## Au2B2SeS3 (C2, no. 5)
r2SCAN results
shortest B–S distance: 1.93 Å
shortest B–Se distance: 2.12 Å
shortest Au–S distance: 2.42 Å

## PbPtS2O8 (C2/m, no. 12)
r2SCAN results
zz component of the Pb electric-field-gradient tensor in its principal axis system: -12.3 ×10²¹ V/m²
EFG asymmetry parameter η at the Pb site: 0.75
zz component of the S electric-field-gradient tensor in its principal axis system: -3.12 ×10²¹ V/m²
EFG asymmetry parameter η at the S site: 0.49
unsigned quadrupole coupling constant (QCC) of S: 5.23 MHz
max. NQR freq. (S): 2.72 MHz

## CuW4Ta5 (P4/mmm, no. 123)
r2SCAN results
electron occupation of the 5d subshell per tantalum atom: 4.0
centre of gravity of the occupied Ta 5d states with respect to the Fermi energy: -2.25 eV
electron occupation of the 5d subshell per tungsten atom: 5.0
centre of gravity of the occupied W 5d states with respect to the Fermi energy: -2.13 eV
electron occupation of the 3d subshell per copper atom: 9.6
centre of gravity of the occupied Cu 3d states with respect to the Fermi energy: -3.48 eV

## Sc4NbN5 (Immm)
r2SCAN results
Drude plasma frequency: 4.16 eV
root-mean-square Fermi velocity: 6.31 ×10⁵ m/s
ρλ: 19.1 ×10⁻¹⁶ Ω m²
smallest intraband plasma frequency: 1.41 eV
maximum Drude plasma frequency: 5.48 eV
resistivity × MFP along the best axis: 11.7 ×10⁻¹⁶ Ω m²

## HfZrV4 (F222)
r2SCAN results
Fermi-level density of states g(EF) in the presence of SOC: 1.10 per eV per atom
cohesion energy calculated with SO coupling: 4.98 eV atom⁻¹

## CsCoAsCl6 (C2)
r2SCAN+U+rVV10 results
magnetic moment per atom: 0.33 μB per atom

## Au2ScSi (Cmcm, no. 63)
r2SCAN results
450 nm reflectance: 51 %
550 nm reflectance: 51 %
633 nm reflectance: 52 %
650 nm reflectance: 52 %

## TaHf4C5 (R-3m, no. 166)
r2SCAN results
L*: 70
CIELAB a* (+ red, − green): 0.00
CIELAB b*: 4
colour coordinate C* (CIELAB): 4

## C5H8S2 (P21/c, no. 14)
r2SCAN+rVV10 results
splitting of the top two valence bands: 0.00 eV

## Bi5Ga2In5 (C2/m, no. 12)
r2SCAN+rVV10 results
V/N: 28.5 Å^3/atom

## VTaAg6Se8 (P-4m2, no. 115)
r2SCAN+rVV10 results
effective hole mass parallel to the ab plane: 0.76 m₀
mh* (∥ c): 0.68 m₀

## PbBiO2I (lead bismuth oxyiodide) (I4mm, no. 107)
r2SCAN shifted to the HSE06 gap results
threshold energy for direct absorption of 1 per micrometer: 3.06 eV
calculated onset energy in excess of the band gap Eg: 0.43 eV
threshold energy for direct absorption of 10 per micrometer: 3.20 eV
direct-transition absorption coefficient α(589 nm): 0.00 per μm
ideal solar cell efficiency for a 0.5 μm thick absorber with direct absorption only: 3.2 %